Calculated properties

At the DFT-PBEsol level, Bi$_{5}$InBa$_{2}$ [I4mm] (-2.4% uniaxial strain along [110]) shows a lattice constant a of 7.033 Å, a lattice constant c of 10.41 Å, a density of 9.252 g/cm³, a mean distance to the nearest neighbour of 3.378 Å, a shortest distance from Ba to its first shell of neighbours of 3.517 Å and a longest distance from Ba to its first shell of neighbours of 3.643 Å.
At the HSE06+D3 level, C6H4F4Br2N2 [P-1] shows a lattice constant a of 6.111 Å, a lattice constant b of 5.994 Å, a lattice constant c of 7.565 Å, a density of 2.257 g/cm³ and a mean distance to the nearest neighbour of 1.291 Å.